Calculated properties

[HISS+SOC] Cd3Hg2ZnS6 (P3m1, #156): calculated bandgap energy = 1.73 eV
[DFT (PBEsol)] tetragonal barium lead oxide (I4/mcm, #140), -1% (100) biaxial strain (remark: doubtful: the gap is so narrow that the bands may be crossed or inverted): calculated bandgap energy = 0.09 eV
[SCAN+rVV10] CaLu2Au3 (P4/mmm, #123): calculated bandgap energy = 0.00 eV
[DFT (PBEsol)] Hf2ZrN (Cmmm, #65): calculated bandgap energy = 0.00 eV